Calculated properties

compound & symmetry & system & expt. & theory & remark & result \\
\hline
VCl₂ & C2/m & - & - & r2SCAN+rVV10 & - & maximum local spin moment 2.568 μB \\
V2As2P & C2/m & - & - & DFT (PBE) & - & maximum local spin moment 0.000 μB \\
Sr₄Co₂O₇ & Cmce & - & - & PBE+U & - & maximum local spin moment 1.950 μB \\
ordered MnS₀.₅Se₀.₅ & C222 & - & - & DFT (PBEsol) & - & maximum local spin moment 3.934 μB \\
α-BiFeO₃ & - & +1.5% isotropic strain within the (0001) plane & unstrained BiFeO3 (R3c): ordered moment = 3.8 μB (for Fe, approximate) & DFT (PBEsol) & - & maximum local spin moment 3.631 μB; energy difference ΔE with respect to the unstrained lattice 4.821 meV/atom; avg. in-plane stress (+ = tension) 4.464 GPa \\
Sr₂HfMnO₆ & Fm3̄m & - & - & PBE+U & - & maximum local spin moment 3.010 μB \\
HgMnF₄ & P4̄3m & - & - & DFT (PBEsol) & - & maximum local spin moment 4.229 μB \\
Na3Co4Ge4 & I-43m & - & - & DFT (PBE) & - & maximum local spin moment 0.000 μB \\
Pb₃MnNb₂O₉ & Cm & - & - & PBE+U & - & maximum local spin moment 4.600 μB \\
NiTiO₂Br₂ & - & 2D sheet & - & HSEsol & - & maximum local spin moment 1.615 μB \\
Mg₃Mn₂In & Fd3̄m & - & - & DFT (PBE) & - & maximum local spin moment 3.450 μB \\
Sr₂IrNiO₆ & I4/m & - & - & DFT-LDA & - & maximum local spin moment 0.001 μB \\
Ca2Ni9O13 & C2/m & - & - & PBE+U & - & maximum local spin moment 1.740 μB \\
K₂FeO₃ & Cmcm & - & - & DFT (PBEsol) & - & maximum local spin moment 2.600 μB \\
MnNiCl₂I₂ & Cm & under uniaxial strain of +0.8% in the [001] direction & - & DFT-LDA & - & maximum local spin moment 4.358 μB; energy difference ΔE with respect to the unstrained lattice 0.290 meV/atom; σ_uniaxial (tensile > 0) 0.483 GPa \\
CoNiTi2O6 & R3 & +1.2% uniaxial strain along [0001] & - & r2SCAN meta-GGA & not the ground state & maximum local spin moment 2.521 μB; energy difference ΔE with respect to the unstrained lattice 0.974 meV/atom; σ_uniaxial (tensile > 0) 2.596 GPa \\
HfNbTi₂O₈ & Cmm2 & at a pressure of 10 GPa & - & optB88-vdW & - & maximum local spin moment 0.214 μB \\
Ba₂MgIrO₆ & Fm3̄m & - & - & DFT (PBEsol) & - & maximum local spin moment 1.154 μB \\
Fe₂Zn₂OF₆ & Fd3̄m & - & - & r2SCAN meta-GGA & - & maximum local spin moment 3.710 μB \\
Li₄MnCo₃O₈ & C2/m & - & - & HSE06 hybrid DFT & - & maximum local spin moment 3.325 μB \\
K₂MnF₄ & I4/mmm & +1% isotropic strain within the (001) plane & unstrained K2MnF4 (K2NiF4 type, I4/mmm): ordered moment = 4.54 μB (single crystal, for Mn, 4.2 K, neutron scattering) & HSE06 hybrid DFT & - & maximum local spin moment 4.208 μB \\
VNbO₄ & P4̄m2 & in the unit cell of LuNbO₄ & - & SCAN & - & maximum local spin moment 1.847 μB \\
TiReS₂Se₂ & P3m1 & - & - & rVV10 & - & maximum local spin moment 0.288 μB \\
VO₂ & Pnma & shear strain of +3.6% between the [100] and [001] directions & - & DFT (PBEsol) & - & maximum local spin moment 1.029 μB; energy difference ΔE with respect to the unstrained lattice 1.771 meV/atom; τ 1.027 GPa \\